AcOF [F-43m] | r2SCAN meta-GGA | formation energy -4.11 eV per atom
YNiGe2 [Cmcm, No. 63] | r2SCAN meta-GGA | formation energy -0.74 eV per atom
SmPdAl [Pnma] | r2SCAN meta-GGA | formation energy -0.89 eV per atom
LiPtInGa [F-43m, No. 216] | r2SCAN meta-GGA | formation energy -0.58 eV per atom
ThSn3N [R-3m] | r2SCAN meta-GGA | formation energy -0.67 eV per atom
Hf2Ga3Bi [Cmcm, No. 63] | r2SCAN meta-GGA | formation energy -0.40 eV per atom
BaRu4B4 [P4_2/n, No. 86] | DFT (PBE) | formation energy -0.24 eV per atom
Pd2Pt3Ga [P6_3/mcm, No. 193] | DFT (PBEsol) | formation energy -0.33 eV per atom